compound & case & functional & remark & principal ⁸⁹Y hyperfine value (smallest in size) [MHz] & principal ⁸⁹Y hyperfine value (middle in size) [MHz] & principal ⁸⁹Y hyperfine value (largest in size) [MHz] \\
\hline
bixbyite yttrium sesquioxide & $\mathrm{V_{O}}$-$\mathrm{Si_{Y}}$ complex, charge 0, spin 1/2, on the Y site with 6 O at a mean 2.28 Å, about C1 symmetry, nucleus: Y with 5 O at 2.21 to 2.32 Å, 3.22 Å from the atom with the most spin & HSE06 & this charge is never the stable one; the isotropic part lacks core polarization & 0.94 & 5.79 & 6.40 \\